Computed values

Task: estimate the PBE result for the (100) face of Au5Ag [No. 12] (14.3 Å thick film).
Answer: mean nearest-neighbour (NN) spacing 2.911 Å, film thickness t from the outermost nuclear positions 11.97 Å and shortest interatomic distance 2.900 Å

Task: estimate the r2SCAN+D3(BJ) result for a sheet of ScAgP2S6 [P-31c] (2 layers).
Answer: mean nearest-neighbour (NN) spacing 2.153 Å, out-of-plane distance between the outermost atoms 9.801 Å and mean layer spacing 6.460 Å

Q: What does PBE+D3(BJ) give for a 2D slab of WMo2S6 [No. 8] (1 monolayer)?
A: The mean nearest-neighbour (NN) spacing is 2.405 Å, the out-of-plane distance between the outermost atoms is 3.141 Å and the a-axis lattice constant is 5.465 Å.

Task: estimate the r2SCAN result for the (010) face of TaW6 [No. 69] (4.5 Å thick film).
Answer: mean nearest-neighbour (NN) spacing 2.605 Å, film thickness t from the outermost nuclear positions 2.332 Å and shortest interatomic distance 2.554 Å

Task: estimate the PBE result for the (11-20) face of Ir2Pd2GeSi [No. 156] (6.2 Å thick film).
Answer: mean nearest-neighbour (NN) spacing 2.434 Å, film thickness t from the outermost nuclear positions 4.343 Å and shortest interatomic distance 2.349 Å

Q: What does PBE give for a film with its surfaces parallel to the (001) planes of palladium (thickness ~14 Å, Pt replacing the outermost Pd atoms)?
A: The mean nearest-neighbour (NN) spacing is 2.769 Å, the out-of-plane distance between the outermost atoms is 11.74 Å and the nearest-neighbour separation between a substitutional atom and the host film is 2.756 Å.

Q: What does PBE give for a (001) film of TaC (about 13 Å thick, with Zr for the outermost Ta)?
A: The mean nearest-neighbour (NN) spacing is 2.234 Å, the out-of-plane distance between the outermost atoms is 11.32 Å and the nearest-neighbour separation between a substitutional atom and the host film is 2.233 Å.

Q: What does PBEsol give for the (10-10) face of LiAuSn2 [No. 164] (7.5 Å thick film)?
A: The mean nearest-neighbour (NN) spacing is 2.690 Å, the film thickness t from the outermost nuclear positions is 5.964 Å and the shortest interatomic distance is 2.663 Å.

Task: estimate the PBE result for the (100) surface of SrFe2As2 [I4/mmm] (4.0 Å film) (remark: doubtful).
Answer: mean nearest-neighbour (NN) spacing 2.444 Å, film thickness t from the outermost nuclear positions 3.467 Å and shortest interatomic distance 2.284 Å

Task: estimate the r2SCAN result for the (10-10) face of wurtzite boron nitride (11.0 Å thick film).
Answer: mean nearest-neighbour (NN) spacing 1.508 Å, film thickness t from the outermost nuclear positions 9.442 Å and shortest interatomic distance 1.388 Å

Task: estimate the PBE result for the (11-20) surface of Pb2SSe [R-3m] (6.5 Å film).
Answer: mean nearest-neighbour (NN) spacing 2.929 Å, film thickness t from the outermost nuclear positions 4.306 Å and shortest interatomic distance 2.880 Å

Task: estimate the PBEsol result for the (11-20) face of ordered Zn0.5Cd0.5Se [No. 160] (4.1 Å thick film).
Answer: mean nearest-neighbour (NN) spacing 2.422 Å, film thickness t from the outermost nuclear positions 2.703 Å and shortest interatomic distance 2.365 Å

Task: estimate the PBEsol result for the (11-20) face of Li2Pt [No. 191] (10.4 Å thick film).
Answer: mean nearest-neighbour (NN) spacing 2.460 Å, film thickness t from the outermost nuclear positions 8.449 Å and shortest interatomic distance 2.342 Å

Task: estimate the PBE+D3(BJ) result for a 2D slab of 1T-platinum(IV) selenide (thickness of 3 layers).
Answer: mean nearest-neighbour (NN) spacing 2.520 Å, out-of-plane distance between the outermost atoms 12.42 Å and mean layer spacing 4.908 Å

Q: What does PBEsol give for the (001) face of PtPb4 [No. 68] (13.4 Å thick film)?
A: The mean nearest-neighbour (NN) spacing is 2.793 Å, the film thickness t from the outermost nuclear positions is 12.15 Å and the shortest interatomic distance is 2.697 Å.

Task: estimate the r2SCAN result for the (100) face of orthorhombic zinc silicon nitride [No. 33] (13.1 Å thick film).
Answer: mean nearest-neighbour (NN) spacing 1.771 Å, film thickness t from the outermost nuclear positions 11.60 Å and shortest interatomic distance 1.636 Å

Task: estimate the PBEsol result for the (111) surface of Au3Zn [Pm-3m] (11.6 Å film).
Answer: mean nearest-neighbour (NN) spacing 2.820 Å, film thickness t from the outermost nuclear positions 9.293 Å and shortest interatomic distance 2.803 Å

Task: estimate the PBE result for the (001) face of SrMgO2 [No. 62] (11.4 Å thick film).
Answer: mean nearest-neighbour (NN) spacing 2.101 Å, film thickness t from the outermost nuclear positions 9.811 Å and shortest interatomic distance 1.885 Å

Task: estimate the rev-vdW-DF2 result for a 2D slab of InGaSeTe [No. 8] (thickness of 2 layers).
Answer: mean nearest-neighbour (NN) spacing 2.613 Å, out-of-plane distance between the outermost atoms 8.589 Å and mean layer spacing 5.185 Å

Task: estimate the PBEsol result for the (001) surface of Na2S [Pnma] (12.5 Å film).
Answer: mean nearest-neighbour (NN) spacing 2.714 Å, film thickness t from the outermost nuclear positions 10.83 Å and shortest interatomic distance 2.643 Å

Task: estimate the PBEsol result for the (010) surface of MgZn3S3Se [Cm] (5.8 Å film).
Answer: mean nearest-neighbour (NN) spacing 2.304 Å, film thickness t from the outermost nuclear positions 4.350 Å and shortest interatomic distance 2.234 Å

Q: What does PBEsol give for the (100) face of Ga4AlP4As [No. 44] (5.8 Å thick film)?
A: The mean nearest-neighbour (NN) spacing is 2.353 Å, the film thickness t from the outermost nuclear positions is 4.473 Å and the shortest interatomic distance is 2.325 Å.

Task: estimate the PBE+D3(BJ) result for a sheet of TlGa3Ge4Te4 [Cm] (2 layers).
Answer: mean nearest-neighbour (NN) spacing 2.548 Å, out-of-plane distance between the outermost atoms 20.30 Å and mean layer spacing 11.69 Å

Task: estimate the PBE result for the (10-10) face of YRe2 [No. 194] (9.4 Å thick film).
Answer: mean nearest-neighbour (NN) spacing 2.728 Å, film thickness t from the outermost nuclear positions 8.002 Å and shortest interatomic distance 2.484 Å

Task: estimate the PBEsol result for the (010) face of Ca2Si2As3Br3 [No. 8] (6.2 Å thick film).
Answer: mean nearest-neighbour (NN) spacing 2.497 Å, film thickness t from the outermost nuclear positions 7.346 Å and shortest interatomic distance 2.188 Å

Q: What does PBE+D3(BJ) give for a 2D slab of TiSnS4 [No. 12] (thickness of 2 layers)?
A: The mean nearest-neighbour (NN) spacing is 2.463 Å, the out-of-plane distance between the outermost atoms is 8.624 Å and the mean layer spacing is 5.687 Å.

Q: What does PBE+D3(BJ) give for a 2D slab of nickel(II) chromate [No. 12] (1 monolayer)?
A: The mean nearest-neighbour (NN) spacing is 1.899 Å, the out-of-plane distance between the outermost atoms is 1.908 Å, the a-axis lattice constant is 2.854 Å and the cell parameter along the b axis is 4.938 Å.

Task: estimate the r2SCAN result for the (110) face of niobium monophosphide [No. 109] (5.9 Å thick film).
Answer: mean nearest-neighbour (NN) spacing 2.459 Å, film thickness t from the outermost nuclear positions 4.837 Å and shortest interatomic distance 2.368 Å

Task: estimate the PBE result for a (001) film of Au (about 12 Å thick, with Nb for the outermost Au).
Answer: mean nearest-neighbour (NN) spacing 2.807 Å, out-of-plane distance between the outermost atoms 9.551 Å and nearest-neighbour separation between a substitutional atom and the host film 2.753 Å

Task: estimate the PBE+D3(BJ) result for a 2D slab of WSTe [No. 160] (thickness of 2 layers).
Answer: mean nearest-neighbour (NN) spacing 2.525 Å, out-of-plane distance between the outermost atoms 9.955 Å and mean layer spacing 6.548 Å

Task: estimate the PBEsol result for the (11-20) face of NiCu [No. 187] (6.2 Å thick film).
Answer: mean nearest-neighbour (NN) spacing 2.384 Å, film thickness t from the outermost nuclear positions 4.899 Å and shortest interatomic distance 2.323 Å

Q: What does r2SCAN give for the (100) face of ordered In0.5Al0.5P [No. 115] (18.0 Å thick film)?
A: The mean nearest-neighbour (NN) spacing is 2.426 Å, the film thickness t from the outermost nuclear positions is 16.77 Å and the shortest interatomic distance is 2.320 Å.